At the DFT-r2SCAN level, a cubic Sc2AgGa(211) slab in No. 225 shows a surface energy per unit area of 1.4 J/m^2.
According to DFT-r2SCAN, tetragonal Cu2CdTiS4 in No. 82 has a formation enthalpy of -0.9 eV per atom.
According to DFT-r2SCAN, monoclinic KCr20S32 in No. 10 has a density of 3.40 g/cc, an E_hull (compound itself excluded from the hull) of 25 meV per atom, a cohesive energy of the solid of 4.13 eV per atom and a DOS at the Fermi level of 0.22 per eV per atom.
At the r2SCAN+rVV10 level, tetragonal Mg2Ti7C7O2 in No. 139 shows a magnetic moment of 0.0 Bohr magnetons per atom.